Computed values

According to MS2, BaAgIn6 (P4/mmm) has a N(E) within ~0.2 eV of EF of 0.280 states/eV per atom. According to r²SCAN, HgSbTe2 (Amm2) has a N(E) within ~0.2 eV of EF of 0.403 states/eV per atom and a mean magnitude of the group velocity on the Fermi surface of 8.066 10⁵ m/s. At the r²SCAN+SOC level, AgCuZn4 (C2/m) shows a N(E) within ~0.2 eV of EF of 0.200 states/eV per atom. According to MN15-L, tetragonal rutile VO2 (-1.5% uniaxial strain along [110]) has a N(E) within ~0.2 eV of EF of 0.418 states/eV per atom, a spin polarization near the Fermi level of 100 % and a maximum spin magnetic moment on a single atom of 1.265 μB. At the PBEsol level, Ba2HfMoO6 (Fm-3m) shows a N(E) within ~0.2 eV of EF of 0.418 states/eV per atom, a Hill shear modulus of 99.87 GPa, an E_Hill of 253.8 GPa, a C11 of 361.1 GPa, a C12 of 96.07 GPa and a C44 of 82.53 GPa. According to HSE06, Mn6O (P-31m) has a N(E) within ~0.2 eV of EF of 0.632 states/eV per atom. At the r²SCAN level, Ca2PbBiO6 (R3) (-1% biaxial strain in the (10-10) plane) shows a N(E) within ~0.2 eV of EF of 0.188 states/eV per atom, an E_strained − E_unstrained of 1.811 meV per atom and a mean biaxial stress (tension positive) of -1.752 GPa. At the HSE06 level, Zr3TiSe (Pm-3m) shows a N(E) within ~0.2 eV of EF of 0.508 states/eV per atom. At the vdW-DF3-opt2 level, W (Fd-3m) (+2.25% biaxial strain in the (001) plane, other dimensions held) shows a N(E) within ~0.2 eV of EF of 1.436 states/eV per atom, an E_strained − E_unstrained of 26.59 meV per atom and a mean biaxial stress (tension positive) of 11.75 GPa. According to MS-B86bl, Y2Pt3PdGa2 (P3m1) has a N(E) within ~0.2 eV of EF of 0.516 states/eV per atom. According to r²SCAN+SOC, Cu3Si (Fm-3m) has a N(E) within ~0.2 eV of EF of 0.214 states/eV per atom. According to rSCAN, CuS (P63mc) has a N(E) within ~0.2 eV of EF of 0.766 states/eV per atom and a mean magnitude of the group velocity on the Fermi surface of 4.358 10⁵ m/s. According to MS2, TiFeBC (P4/nmm) (remark: not the ground state) has a N(E) within ~0.2 eV of EF of 0.317 states/eV per atom, a spin polarization near the Fermi level of -17.41 % and a maximum spin magnetic moment on a single atom of 1.541 μB. At the r²SCAN level, Mo2Ru7Co (P3m1) shows a N(E) within ~0.2 eV of EF of 0.905 states/eV per atom, a spin polarization near the Fermi level of -3.49 % and a maximum spin magnetic moment on a single atom of 1.577 μB. At the revTPSS level, HfRuGe (P-6m2) (on the lattice of NbRuGe) shows a N(E) within ~0.2 eV of EF of 0.737 states/eV per atom and a mean magnitude of the group velocity on the Fermi surface of 4.425 10⁵ m/s. At the PBEsol level, Pt5NiAu4 (P4/mmm) shows a N(E) within ~0.2 eV of EF of 0.862 states/eV per atom, a maximum spin magnetic moment on a single atom of 0.800 μB, a magnetocrystalline anisotropy per atom (positive favours an easy axis over an easy plane) of -0.106 meV per atom, a K_MCA (> 0 for an easy axis) of -1.112 MJ/m³ and an orbital magnetic moment of the most magnetic element of 0.033 μB.